DFT results

At the r2SCAN-L level, Pt₅W (Cmmm, No. 65) (remark: doubtful: it includes the strain energy of another functional's geometry) shows a formation energy of -0.17 eV atom⁻¹.